Simulation summary

At the GGA-PBEsol level, MgCd2WO6 in R3 (+4.5% shear strain between [0001] and [11-20]) shows a strain energy per atom of 4.803 meV per atom and a shearing stress (τ) of 2.948 GPa.
According to GGA-PBEsol, CaWO4 in I41/a, tetragonal (+3.38% shear strain between [110] and [001]) has a strain energy per atom of 1.332 meV per atom and a shearing stress (τ) of 0.971 GPa.
According to rev-vdW-DF2, In3GaSe2S2 in R3m (+2% biaxial strain in the (0001) plane, other dimensions held) has a strain energy per atom of 5.865 meV per atom and an average in-plane stress (σxx + σyy)/2 (tensile > 0) of 1.751 GPa.
According to r²SCAN, Sr2CaSnTe2Se2 in P2/m (+3.6% shear strain between [001] and [010]) has a strain energy per atom of 3.379 meV per atom and a shearing stress (τ) of 0.931 GPa.
According to r²SCAN, Hf3Ge3N8 in R-3m, rhombohedral (+3% biaxial strain in the (11-20) plane) has a strain energy per atom of 25.53 meV per atom and an average in-plane stress (σxx + σyy)/2 (tensile > 0) of 11.36 GPa.
According to GGA-PBEsol, K3InI4 in I4/mmm (+2% uniaxial strain along [100]) has a strain energy per atom of 1.566 meV per atom and a σ (uniaxial, tension positive) of 0.570 GPa.
At the GGA-PBEsol level, CsTlCu2Br3Cl in P1, triclinic (+1.2% biaxial strain in the (001) plane) shows a strain energy per atom of 0.415 meV per atom and an average in-plane stress (σxx + σyy)/2 (tensile > 0) of 0.163 GPa.
According to LDA, Ga2AlPAs2 in I-4m2, tetragonal (+1.6% biaxial strain in the (001) plane) has a strain energy per atom of 4.098 meV per atom and an average in-plane stress (σxx + σyy)/2 (tensile > 0) of 1.896 GPa.
At the PBEsol+D3(BJ) level, Cd3HgTe4 in R3m, rhombohedral (+2.25% uniaxial strain along [1-100]) shows a strain energy per atom of 1.906 meV per atom and a σ (uniaxial, tension positive) of 0.857 GPa.
According to r²SCAN, SnSi3 in P-3m1, trigonal (+3% uniaxial strain along [0001]) has a strain energy per atom of 11.10 meV per atom and a σ (uniaxial, tension positive) of 4.981 GPa.
At the PET-OMat-S (machine-learned potential) level, ScInSe2 in P63/mmc, hexagonal (+2% biaxial strain in the (0001) plane) shows a strain energy per atom of 4.887 meV per atom and an average in-plane stress (σxx + σyy)/2 (tensile > 0) of 1.462 GPa.
At the PET-OMat-S (machine-learned potential) level, anhydrite (CaSO4) (-0.8% uniaxial strain along [100]) shows a strain energy per atom of 0.281 meV per atom and a σ (uniaxial, tension positive) of -0.852 GPa.
According to PET-MAD-S 1.6 (machine-learned potential), LaPdSi in P-6m2, hexagonal (+2.4% uniaxial strain along [1-100]) has a strain energy per atom of 2.858 meV per atom and a σ (uniaxial, tension positive) of 1.752 GPa.
According to PET-OMat-S+D3(BJ) (machine-learned potential), Hf2ZrS2Se4 in C2/m, monoclinic (-3% biaxial strain in the (001) plane, other dimensions held) has a strain energy per atom of 13.82 meV per atom and an average in-plane stress (σxx + σyy)/2 (tensile > 0) of -3.386 GPa.
According to optB86b-vdW, wurtzite CdSe (-2.25% uniaxial strain along [11-20]) has a strain energy per atom of 1.767 meV per atom and a σ (uniaxial, tension positive) of -0.858 GPa.
According to r2SCAN+D3(BJ), β-InSe in P63/mmc (-0.5% uniaxial strain along [11-20]) has a strain energy per atom of 0.141 meV per atom and a σ (uniaxial, tension positive) of -0.305 GPa.